* ordered Hf0.5Zr0.5O2 (space group P-4m2): WC CBM effective mass 0.86 m_0
* KAlZr2O6 (space group Amm2): SCAN CBM effective mass 0.61 m_0
* 4H-SiC, +0.5% biaxial strain in the (0001) plane: revPBE CBM effective mass 0.35 m_0 [expt.: unstrained SiC (4H, P63mc): electron mass 0.36 m_e (conductivity)]
* CuAu-ordered AlGaAs2 (space group P-4m2): DFT-LDA (remark: doubtful) CBM effective mass 0.14 m_0